DFT results

With r2SCAN meta-GGA, we obtain for Cl replacing Si at the (111) twin boundary in NiSi with the MnP structure (Si-site substitution, d = 1.1 Å from the GB plane, GB area per solute 1.14 nm²) (remark: not checked against measurements) a segregation energy relative to a substitutional site in bulk NiSi (negative = favorable segregation) of -0.43 eV.